Calculated properties

- Sc₅Ge₃ (Fmmm), neutral interstitial H atom, supercell size: 32 atoms: DFT-PBEsol electronic density of states near the Fermi level (within about 0.4 eV) 1.026 states/eV per atom
- ScZrCoZn (F-43m), Ta substituting for Sc, 1 out of 8: HSEsol electronic density of states near the Fermi level (within about 0.4 eV) 0.469 states/eV per atom, degree of spin polarisation around E_F 22.71 %, total magnetization of the cell 7.335 μ_B, highest spin moment of any atom 1.877 μ_B
- Mg₄Pd₅Cu (P4/mmm): DFT-PBEsol electronic density of states near the Fermi level (within about 0.4 eV) 0.304 states/eV per atom
- Mn5Ni (P-62m): hybrid DFT (HSE06) electronic density of states near the Fermi level (within about 0.4 eV) 0.831 states/eV per atom
- La₂CoNiN (P4/mmm), neutral Ni vacancy, supercell size: 30 atoms: HISS electronic density of states near the Fermi level (within about 0.4 eV) 0.407 states/eV per atom
- FrPbSb (C2/m), Te substituting for Sb, 1 in 12: DFT-PBEsol electronic density of states near the Fermi level (within about 0.4 eV) 0.232 states/eV per atom
- Ti3Mo13 (Amm2), Zr substituting for Ti (next to 12 Mo and 2 Ti), 1 in 6: hybrid DFT (HSE06) electronic density of states near the Fermi level (within about 0.4 eV) 0.515 states/eV per atom
- Hf₃Ge₂ (P4/mbm), Sb substituting for Hf (4-fold site), 1 out of 18: DFT-PBEsol electronic density of states near the Fermi level (within about 0.4 eV) 0.566 states/eV per atom
- Mg9Si5 (P63/m): AM05 electronic density of states near the Fermi level (within about 0.4 eV) 0.134 states/eV per atom
- Hf₃N (P6₃22), neutral N vacancy, supercell size: 24 atoms: DFT-PBEsol electronic density of states near the Fermi level (within about 0.4 eV) 0.649 states/eV per atom
- TiRuIrSn (I-4m2), Bi substituting for Sn, 1 out of 8: DFT (r2SCAN) electronic density of states near the Fermi level (within about 0.4 eV) 0.329 states/eV per atom
- VTaO₄ (I-4m2): SOGGA electronic density of states near the Fermi level (within about 0.4 eV) 0.477 states/eV per atom, degree of spin polarisation around E_F 91.65 %, highest spin moment of any atom 1.783 μ_B
- HfTi₃C₂N₂ (P4mm), Mn substituting for Ti (site 1 of 3), 1 out of 12: DFT-PBEsol electronic density of states near the Fermi level (within about 0.4 eV) 0.330 states/eV per atom, degree of spin polarisation around E_F 11.43 %, total magnetization of the cell 3.269 μ_B, highest spin moment of any atom 2.939 μ_B
- Y₂ZrN₃ (I4/mmm), Sc substituting for Y, 1 out of 10: DFT (r2SCAN) electronic density of states near the Fermi level (within about 0.4 eV) 0.184 states/eV per atom
- LaY₄ (R-3m): DFT (r2SCAN) electronic density of states near the Fermi level (within about 0.4 eV) 1.536 states/eV per atom
- Ni₄Co₄Si₃Ge (Pm): DFT-PBEsol electronic density of states near the Fermi level (within about 0.4 eV) 0.809 states/eV per atom